Computed values

* Cd$_{2}$SSe (space group I-42d): r²SCAN density 5.140 g/cm³, mean nearest-neighbor separation 2.578 Å, a 6.011 Å, cell length c 12.01 Å, closest interatomic contact involving cadmium 2.553 Å
* YAu2Al (space group Fm-3m): r²SCAN density 10.82 g/cm³, mean nearest-neighbor separation 2.940 Å, a 6.789 Å, ⟨d⟩ from the Y site to its 8 NNs 2.940 Å
* RhCoSi$_{4}$ (space group I422): r²SCAN density 5.821 g/cm³, mean nearest-neighbor separation 2.418 Å, mean interatomic distance between cobalt and its 10 nearest neighbouring atoms 2.475 Å, mean interatomic distance between rhodium and its 10 nearest neighbouring atoms 2.475 Å
* Cu$_{2}$Ti$_{3}$ (space group I4/mmm): r²SCAN density 6.101 g/cm³, mean nearest-neighbor separation 2.622 Å, a 3.079 Å, cell length c 15.54 Å, ⟨d⟩ from the Ti site to its 14 NNs 2.908 Å
* MgBe2ZnS4 (space group P-42m): r²SCAN density 2.785 g/cm³, mean nearest-neighbor separation 2.206 Å, a 5.145 Å, cell length c 5.315 Å, mean interatomic distance between sulfur and its 4 nearest neighbouring atoms 2.257 Å
* AlW$_{4}$Ge (space group I422): r²SCAN density 15.20 g/cm³, mean nearest-neighbor separation 2.567 Å, a 6.057 Å, cell length c 4.973 Å, ⟨d⟩ from the W site to its 15 NNs 2.963 Å
* Ca2LaTaO6 (space group C2/m): r²SCAN density 5.764 g/cm³, mean nearest-neighbor separation 2.102 Å, a 9.951 Å, unit-cell parameter b 5.896 Å, cell length c 5.799 Å, conventional unit cell angle β 122.9 degrees
* Pt$_{3}$CuMo$_{4}$ (space group Amm2): r²SCAN density 14.48 g/cm³, mean nearest-neighbor separation 2.691 Å, a 2.714 Å, unit-cell parameter b 8.889 Å, cell length c 9.818 Å, ⟨d⟩ from the Cu site to its 12 NNs 2.737 Å
* Sc$_{2}$Cu$_{2}$S$_{3}$Te (space group C2): r²SCAN density 4.621 g/cm³, mean nearest-neighbor separation 2.381 Å, a 13.04 Å, unit-cell parameter b 6.190 Å, cell length c 4.119 Å, conventional unit cell angle β 107.7 degrees
* ZrKCsF$_{6}$ (space group P312): GGA-PBEsol density 3.031 g/cm³, mean nearest-neighbor separation 2.194 Å, a 6.405 Å, ⟨d⟩ from the K site to its 6 NNs 2.618 Å
* GaPbTlCl$_{6}$ (space group P3): r²SCAN density 4.777 g/cm³, mean nearest-neighbor separation 2.512 Å, a 6.850 Å, cell length c 5.937 Å, d$_{avg}$ (Cl site to first-shell neighbours) 2.383 Å
* Al$_{4}$AsBi$_{3}$ (space group R3m): r²SCAN density 5.651 g/cm³, mean nearest-neighbor separation 2.640 Å, a 4.378 Å, cell length c 43.00 Å, ⟨d⟩ from the Al site to its 4 NNs 2.685 Å
* Sn$_{3}$TiS$_{6}$Se$_{2}$ (space group C2/m): r²SCAN density 4.401 g/cm³, mean nearest-neighbor separation 2.535 Å, a 12.65 Å, unit-cell parameter b 7.510 Å, cell length c 7.260 Å, conventional unit cell angle β 124.4 degrees
* A15 Nb3Si (space group Pm-3n), +1% uniaxial strain along [110]: r²SCAN density 7.660 g/cm³, mean nearest-neighbor separation 2.623 Å, shortest bond length from Si to its first coordination sphere 2.848 Å, distance from Si to its farthest first-shell neighbor 2.866 Å, average Poisson strain -0.309 % [observed: unstrained Nb3Si (Ti3P type, P42/n): density 7.53 g/cm³]
* Hg$_{5}$MgS$_{2}$Te$_{4}$ (space group P3m1): r²SCAN density 6.948 g/cm³, mean nearest-neighbor separation 2.709 Å, a 4.488 Å, cell length c 21.95 Å, ⟨d⟩ from the Mg site to its 4 NNs 2.772 Å
* CSi$_{3}$ (space group P2/m): r²SCAN density 2.664 g/cm³, mean nearest-neighbor separation 1.958 Å, a 5.825 Å, unit-cell parameter b 3.401 Å, cell length c 6.061 Å, conventional unit cell angle β 91.63 degrees
* Ga$_{3}$W (space group Pmm2): r²SCAN density 10.57 g/cm³, mean nearest-neighbor separation 2.733 Å, a 2.775 Å, unit-cell parameter b 4.670 Å, cell length c 4.763 Å, ⟨d⟩ from the Ga site to its 12 NNs 2.796 Å
* RhAgCaH$_{6}$ (space group F-43m), -1.5% uniaxial deformation along [001]: r²SCAN density 4.980 g/cm³, mean nearest-neighbor separation 1.833 Å, shortest bond length from Rh to its first coordination sphere 1.650 Å, distance from Rh to its farthest first-shell neighbor 1.652 Å, average Poisson strain 0.453 %
* AlTa$_{3}$B$_{8}$ (space group P6/mmm): r²SCAN density 10.07 g/cm³, mean nearest-neighbor separation 1.974 Å, a 3.043 Å, cell length c 13.49 Å, ⟨d⟩ from the Ta site to its 12 NNs 2.451 Å
* AgCd$_{2}$Nb (space group P4/mmm): r²SCAN density 9.473 g/cm³, mean nearest-neighbor separation 2.906 Å, a 2.906 Å, cell length c 8.836 Å, ⟨d⟩ from the Cd site to its 12 NNs 2.980 Å
* Zn$_{3}$HgCd$_{2}$Te$_{6}$ (space group P3m1): r²SCAN density 6.024 g/cm³, mean nearest-neighbor separation 2.707 Å, a 4.472 Å, cell length c 22.08 Å, ⟨d⟩ from the Te site to its 4 NNs 2.748 Å
* β-Cr2N (space group P-31m): r²SCAN density 6.896 g/cm³, mean nearest-neighbor separation 1.907 Å, a 4.743 Å, cell length c 4.376 Å, ⟨d⟩ from the Cr site to its 3 NNs 1.920 Å [observed: density 6.51 g/cm³ (hexagonal, theoretical density), a = 4.759, c = 4.438 Å (hexagonal close-packed, N superlattice, Cr-rich end of homogeneity range)]
* CuAs (space group P-3m1): r²SCAN density 6.525 g/cm³, mean nearest-neighbor separation 2.383 Å, a 3.832 Å, cell length c 5.541 Å, ⟨d⟩ from the Cu site to its 3 NNs 2.383 Å
* In$_{2}$MnSc$_{3}$ (space group P4/mmm): GGA-PBEsol density 5.972 g/cm³, mean nearest-neighbor separation 2.891 Å, a 3.275 Å, cell length c 10.87 Å, ⟨d⟩ from the Mn site to its 8 NNs 2.729 Å
* Ni$_{4}$RhTa (space group F-43m), +1.5% (001) biaxial strain: r²SCAN density 11.85 g/cm³, mean nearest-neighbor separation 2.451 Å, shortest bond length from Rh to its first coordination sphere 2.710 Å, distance from Rh to its farthest first-shell neighbor 2.869 Å, strain perpendicular to the (001) plane -1.243 %
* Rh$_{2}$ZnMgN$_{2}$ (space group P4/mmm): GGA-PBEsol density 7.588 g/cm³, mean nearest-neighbor separation 1.998 Å, a 4.289 Å, cell length c 3.848 Å, ⟨d⟩ from the Zn site to its 4 NNs 2.145 Å
* AlB$_{3}$P$_{4}$ (space group Cm): r²SCAN density 2.760 g/cm³, mean nearest-neighbor separation 2.025 Å, a 12.63 Å, unit-cell parameter b 3.334 Å, cell length c 5.887 Å, conventional unit cell angle β 117.2 degrees
* CoNbSi (space group F-43m): r²SCAN density 6.809 g/cm³, mean nearest-neighbor separation 2.424 Å, a 5.599 Å, ⟨d⟩ from the Nb site to its 4 NNs 2.424 Å
* NbCrBa$_{2}$S$_{5}$O (space group I4mm): r²SCAN (remark: not the ground state) density 4.699 g/cm³, mean nearest-neighbor separation 2.440 Å, a 6.910 Å, cell length c 8.819 Å, mean interatomic distance between oxygen and its 2 nearest neighbouring atoms 2.022 Å, mean interatomic distance between sulfur and its 2 nearest neighbouring atoms 2.439 Å
* zinc-blende ZnSe (space group F-43m), +1.5% uniaxial deformation along [001]: r²SCAN density 5.252 g/cm³, mean nearest-neighbor separation 2.457 Å, shortest bond length from Zn to its first coordination sphere 2.457 Å, distance from Zn to its farthest first-shell neighbor 2.457 Å, average Poisson strain -0.544 % [observed: unstrained ZnSe (cubic, F-43m): density 5.266 g/cm³ (300 K)]
* Cd$_{5}$PbTe$_{2}$S$_{4}$ (space group P1): GGA-PBEsol density 5.551 g/cm³, mean nearest-neighbor separation 2.586 Å, a 7.285 Å, unit-cell parameter b 7.561 Å, cell length c 8.126 Å, mean interatomic distance between sulfur and its 4 nearest neighbouring atoms 2.586 Å
* TiAl5 (space group P6322): r²SCAN density 3.170 g/cm³, mean nearest-neighbor separation 2.807 Å, a 4.928 Å, cell length c 9.106 Å, ⟨d⟩ from the Ti site to its 12 NNs 2.825 Å